{"compound": "gas-phase reaction ZrCl3(NH2) → ZrCl3 + NH2", "method": "ωB97M(2)//PBE0-D3(BJ)", "remark": "not checked against measurements", "bond dissociation enthalpy (BDE) at 298 K [kJ mol⁻¹]": 416.4}
{"compound": "gas-phase reaction WOBr4 → WOBr3 + Br", "method": "ωB97M(2)//PBE0-D3(BJ)", "bond dissociation enthalpy (BDE) at 298 K [kJ mol⁻¹]": 208.7}
{"compound": "gas-phase reaction La(NH2)3 → La(NH2)2 + NH2", "method": "PBE0-D3(BJ)", "remark": "not checked against measurements", "bond dissociation enthalpy (BDE) at 298 K [kJ mol⁻¹]": 378.7, "reaction entropy at 298 K and 1 bar [J/(mol K)]": 163}
{"compound": "gas-phase reaction WOCl4 → WCl4 + O", "method": "r2SCAN-D4//PBE0-D3(BJ)", "remark": "not checked against measurements", "bond dissociation enthalpy (BDE) at 298 K [kJ mol⁻¹]": 610.4}
{"compound": "the gas-phase reaction GeMe(OH)3 → Ge(OH)3 + Me", "method": "ωB97M-V//PBE0-D3(BJ)", "bond dissociation enthalpy (BDE) at 298 K [kJ mol⁻¹]": 341.4, "Gibbs free energy change of the reaction at 298 K and 1 bar [kJ mol⁻¹]": 292, "Gibbs free energy change of the reaction at 500 K and 1 bar [kJ mol⁻¹]": 258, "Gibbs free energy change of the reaction at 700 K and 1 bar [kJ mol⁻¹]": 224}
{"compound": "gas-phase reaction Hf(NMe2)3(acac) → Hf(NMe2)2(acac) + NMe2", "system": "acac: acetylacetonato", "method": "PBE0-D3(BJ)", "remark": "not checked against measurements", "bond dissociation enthalpy (BDE) at 298 K [kJ mol⁻¹]": 287.8, "reaction entropy at 298 K and 1 bar [J/(mol K)]": 201}
{"compound": "gas-phase reaction GaMe2(OMe) → GaMe2 + OMe", "method": "CCSD(T)//PBE0-D3(BJ)", "remark": "not checked against measurements", "bond dissociation enthalpy (BDE) at 298 K [kJ mol⁻¹]": 408.4}
{"compound": "gas-phase reaction P(tBu)Cl2 → PCl2 + tBu", "method": "PBE0-D3(BJ)", "bond dissociation enthalpy (BDE) at 298 K [kJ mol⁻¹]": 254.0, "reaction entropy at 298 K and 1 bar [J/(mol K)]": 203}
{"compound": "gas-phase reaction SiH3(iPr-amd) → SiH3 + iPr-amd", "system": "iPr-amd: N,N'-diisopropylacetamidinato", "method": "ωB97M-V//PBE0-D3(BJ)", "remark": "not checked against measurements", "bond dissociation enthalpy (BDE) at 298 K [kJ mol⁻¹]": 385.7, "Gibbs free energy change of the reaction at 298 K and 1 bar [kJ mol⁻¹]": 331, "Gibbs free energy change of the reaction at 500 K and 1 bar [kJ mol⁻¹]": 293, "Gibbs free energy change of the reaction at 700 K and 1 bar [kJ mol⁻¹]": 255}
{"compound": "gas-phase reaction GaCl2(NSi2H6) → GaCl2 + NSi2H6", "system": "NSi2H6: disilylamido", "method": "r2SCAN-D4//PBE0-D3(BJ)", "remark": "not checked against measurements", "bond dissociation enthalpy (BDE) at 298 K [kJ mol⁻¹]": 354.0}
{"compound": "gas-phase reaction WCl3(NH2)3 → WCl3(NH2)2 + NH2", "method": "CCSD(T)//PBE0-D3(BJ)", "remark": "not checked against measurements", "bond dissociation enthalpy (BDE) at 298 K [kJ mol⁻¹]": 220.2}
{"compound": "gas-phase reaction Nb(NtBu)(NMe2)3 → Nb(NtBu)(NMe2)2 + NMe2", "method": "ωB97M-V//PBE0-D3(BJ)", "remark": "not checked against measurements", "bond dissociation enthalpy (BDE) at 298 K [kJ mol⁻¹]": 347.4, "Gibbs free energy change of the reaction at 298 K and 1 bar [kJ mol⁻¹]": 284, "Gibbs free energy change of the reaction at 500 K and 1 bar [kJ mol⁻¹]": 241, "Gibbs free energy change of the reaction at 700 K and 1 bar [kJ mol⁻¹]": 198}
{"compound": "the gas-phase reaction NbF2 → NbF + F", "method": "PBE0-D3(BJ)", "remark": "not checked against measurements", "bond dissociation enthalpy (BDE) at 298 K [kJ mol⁻¹]": 628.5, "reaction entropy at 298 K and 1 bar [J/(mol K)]": 121}
{"compound": "gas-phase reaction Y(OMe)3 → Y(OMe)2 + OMe", "method": "PBE0-D3(BJ)", "remark": "not checked against measurements", "bond dissociation enthalpy (BDE) at 298 K [kJ mol⁻¹]": 432.8, "reaction entropy at 298 K and 1 bar [J/(mol K)]": 139}
{"compound": "gas-phase reaction Sn(NH2)3(NMe2) → Sn(NH2)3 + NMe2", "method": "ωB97M-V//PBE0-D3(BJ)", "remark": "not checked against measurements", "bond dissociation enthalpy (BDE) at 298 K [kJ mol⁻¹]": 245.3, "Gibbs free energy change of the reaction at 298 K and 1 bar [kJ mol⁻¹]": 190, "Gibbs free energy change of the reaction at 500 K and 1 bar [kJ mol⁻¹]": 151, "Gibbs free energy change of the reaction at 700 K and 1 bar [kJ mol⁻¹]": 114}
{"compound": "the gas-phase reaction SbMe2(SH) → SbMe2 + SH", "method": "CCSD(T)//PBE0-D3(BJ)", "remark": "not checked against measurements", "bond dissociation enthalpy (BDE) at 298 K [kJ mol⁻¹]": 265.9}